{"formula": "CrLaTe₃", "sg": "Pnma", "xc": "r2SCAN+rVV10", "shear modulus [GPa]": 34.0, "elastic modulus [GPa]": 85.9, "Poisson's ratio": 0.26, "crystal density [g/cc]": 6.82, "bulk modulus of elasticity [GPa]": 60.6, "elastic anisotropy index Aᵁ": 0.33}
{"formula": "CaPaUS6", "sg": "P-31c", "xc": "r2SCAN+rVV10", "d_NN(U–S) [Å]": 2.61, "d_NN(Pa–S) [Å]": 2.64, "d_NN(Ca–S) [Å]": 2.89}
{"formula": "Al₅CuNi₂Ti₂", "sg": "P4/mbm", "xc": "DFT-r2SCAN", "unscreened Drude plasma frequency ħω_p [eV]": 2.66, "unscreened plasma energy (minimum over polarisation directions) [eV]": 2.59, "lowest volume plasmon energy E_p [eV]": 16.77, "plasmonic FOM (−Re ε/Im ε) at 633 nm": 0.25, "solar absorptance α_s (opaque) [%]": 41, "visible transmittance T_vis at a film thickness of 10 nm [%]": 25}
{"formula": "NaSn₄P₃O₁₂", "sg": "R3c", "xc": "DFT-r2SCAN", "2p orbital population per O atom (occupied states)": 5.0, "barycentre of the filled part of the O 2p band referenced to the valence band edge E_v [eV]": -3.46}
{"formula": "Y₆Ge₂BiTe₃", "sg": "C2/m", "xc": "r2SCAN+rVV10", "interband imaginary permittivity ε″ at 0.5 eV": 0.56, "interband imaginary permittivity ε″ at 0.75 eV": 0.29, "interband imaginary permittivity ε″ at 1 eV": 1.0, "interband imaginary permittivity ε″ at 1.25 eV": 5.1, "interband imaginary permittivity ε″ at 1.5 eV": 10, "interband imaginary permittivity ε″ at 2 eV": 11}
{"formula": "WLi₂SiN₄", "sg": "I4̄", "xc": "r2SCAN shifted to the HSE06 gap", "long-wavelength refractive index": 2.25, "electronic contribution to the dielectric constant": 5.08, "refractive index at a wavelength of 589 nm": 2.33, "Δn(λ → ∞)": 0.067, "birefringence at 589 nm": 0.072, "V_d": 22}
{"formula": "UNa₂S₃", "sg": "C2/m", "xc": "DFT-r2SCAN", "d_NN(U–S) [Å]": 2.71, "d_NN(Na–S) [Å]": 2.81}
{"formula": "AuMoHf₂", "sg": "P4/mmm", "xc": "DFT-r2SCAN", "mean imaginary dielectric constant ε₂ due to interband transitions at wavelengths of 800 to 2500 nm": 29}
{"formula": "C10H6Cl2N2S2", "sg": "P-1", "xc": "r2SCAN+rVV10 shifted to the HSE06 gap", "n (λ = 589 nm, E at 16° to b)": 1.73, "n (λ = 589 nm, E nearly ⊥ bc)": 2.05, "RI at 589 nm (11° from the c axis)": 2.43}
{"formula": "BiZn₂Au₁₀", "sg": "Fmmm", "xc": "DFT-r2SCAN", "average net Bader charge per Au atom [e]": -0.20, "average net Bader charge per Zn atom [e]": 0.64, "average net Bader charge per Bi atom [e]": 0.74}
{"formula": "Cs3CeBi2S6", "sg": "C2/m", "xc": "r2SCAN+rVV10", "local magnetic moment on Ce [μ_B]": 1.00}
{"formula": "La2Ni3AuSi4", "sg": "P-4m2", "xc": "DFT-r2SCAN", "shear modulus [GPa]": 69.0, "elastic modulus [GPa]": 176, "Poisson's ratio": 0.27, "crystal density [g/cc]": 7.52, "bulk modulus of elasticity [GPa]": 130, "elastic anisotropy index Aᵁ": 0.46}
{"formula": "MgK₂SiSe₄", "sg": "I4̄2m", "xc": "r2SCAN+rVV10", "E_f [eV/atom]": -1.22}
{"formula": "Zn₄Sr₃Ge₄", "sg": "Immm", "xc": "DFT-r2SCAN", "interband imaginary permittivity ε″ at 3 eV": 15, "interband imaginary permittivity ε″ at 5 eV": 6.8}
{"formula": "IrNiScSi₃", "sg": "I4/mmm", "xc": "DFT-r2SCAN", "3p orbital population per Si atom (occupied states)": 2.9, "Si 3p-band center vs. E_F (occupied states) [eV]": -4.14}
{"formula": "Ga₂Pd₂Ir", "sg": "Cmmm", "xc": "DFT-r2SCAN", "mean atoms-in-molecules (AIM) basin volume for Ir [Å^3]": 18.0, "mean atoms-in-molecules (AIM) basin volume for Pd [Å^3]": 17.6, "mean atoms-in-molecules (AIM) basin volume for Ga [Å^3]": 10.3}